First-principles data

Calculations on the (110) surface of In2Ti2O7 (space group C2/m) (5.2 Å film) with WC (remark: doubtful: it includes the strain energy of another functional's geometry) yield an E_surf of 1.01 J/m2. Calculations on the tetragonal CaY4Rh5(110) surface (space group P4/mmm, #123) (9.6 Å film) with HSE06 (remark: doubtful: it includes the strain energy of another functional's geometry) yield an E_surf of 1.33 J/m2. Calculations on the monoclinic La3PSe2(010) surface (space group C2/m, #12) (19.1 Å film) with HSE12s (remark: doubtful: it includes the strain energy of another functional's geometry) yield an E_surf of 1.25 J/m2. Calculations on the orthorhombic LaTaO4(110) surface (3.8 Å film) with HSE06 yield an E_surf of 0.73 J/m2.